We ran EAM (force field) on Fe3PtNi2 [No. 65] (remark: without LO-TO splitting) and found that its highest zone-center phonon frequency is 285 cm⁻¹.